Calculated properties

| crystal | method | remark | reaction energy at infinite separation of the adsorbed species [eV] |
|---|---|---|---|
| the reaction CH2C(O)CHC(CH2)O* → CH2C(O)CHC(CH)O* + H* on Ru(0001) | RPBE//rev-vdW-DF2 | not checked against measurements | 0.59 |
| *AlHCl → *AlCl + *H over Mo(110) | rev-vdW-DF2 | this method puts whole depositions too far uphill | -0.20 |